Calculated properties

With PBEsol+D3, we obtain for the (11-20) ordered Mg0.5Cd0.25Zn0.25O surface [#156] (8.4 Å film) an ionization energy of 5.41 eV.